{"compound": "near-interface V_O–F defect at Al2O3 on the cation-terminated In0.5Ga0.5As(001) surface", "system": "0.1 Å into In0.5Ga0.5As from interface 1 (cation-terminated top (001) face of In0.5Ga0.5As, in contact with Al2O3)", "method": "r²SCAN", "remark": "one site in one model; includes a wider rearrangement of the stack; not checked against measurements", "binding energy (positive if bound) relative to interstitial F 4.3 Å into the amorphous Al2O3 (Fermi level at the VBM of In0.5Ga0.5As) [eV]": 0.47, "binding energy (positive if bound) relative to interstitial F 4.3 Å into the amorphous Al2O3 (Fermi level at mid-gap of In0.5Ga0.5As) [eV]": 0.28, "binding energy (positive if bound) relative to interstitial F 4.3 Å into the amorphous Al2O3 (Fermi level at the CBM of In0.5Ga0.5As) [eV]": 0.08}